compound & symmetry & method & result \\
\hline
monoclinic C$_{10}$H$_{12}$O$_{4}$ & P2$_{1}$ & r²SCAN+rVV10 & ⟨q$_{Bader}$⟩(C) 0.40 e; ⟨q$_{Bader}$⟩(H) 0.06 e; ⟨q$_{Bader}$⟩(O) -1.17 e \\
tetragonal TiV$_{2}$Ir & P4$_{2}$/mmc & r2SCAN meta-GGA & ⟨q$_{Bader}$⟩(Ti) 1.14 e; ⟨q$_{Bader}$⟩(V) 0.71 e; ⟨q$_{Bader}$⟩(Ir) -2.57 e \\
tetragonal SrCe$_{2}$S$_{4}$ & I$\bar{4}$2d & r2SCAN meta-GGA & ⟨q$_{Bader}$⟩(Sr) 1.51 e; ⟨q$_{Bader}$⟩(Ce) 1.88 e; ⟨q$_{Bader}$⟩(S) -1.32 e \\
keithconnite (Pd$_{20}$Te$_{7}$) & - & r2SCAN meta-GGA & ⟨q$_{Bader}$⟩(Pd) -0.12 e; ⟨q$_{Bader}$⟩(Te) 0.33 e \\
orthorhombic Sc$_{2}$MgPd$_{5}$ & Pbam & r2SCAN meta-GGA & ⟨q$_{Bader}$⟩(Sc) 1.63 e; ⟨q$_{Bader}$⟩(Mg) 1.57 e; ⟨q$_{Bader}$⟩(Pd) -0.97 e \\
monoclinic C$_{14}$H$_{12}$N$_{2}$S$_{4}$ & P2$_{1}$/c & r²SCAN+rVV10 & ⟨q$_{Bader}$⟩(C) 0.04 e; ⟨q$_{Bader}$⟩(H) 0.09 e; ⟨q$_{Bader}$⟩(N) -1.28 e; ⟨q$_{Bader}$⟩(S) 0.23 e \\
perovskite manganese metatitanate & - & r²SCAN+U & ⟨q$_{Bader}$⟩(Mn) 1.55 e; ⟨q$_{Bader}$⟩(Ti) 2.39 e; ⟨q$_{Bader}$⟩(O) -1.31 e \\
LaAu2AlSi & P4/nmm & r2SCAN meta-GGA & ⟨q$_{Bader}$⟩(La) 1.62 e; ⟨q$_{Bader}$⟩(Au) -1.76 e; ⟨q$_{Bader}$⟩(Al) 1.65 e; ⟨q$_{Bader}$⟩(Si) 0.25 e \\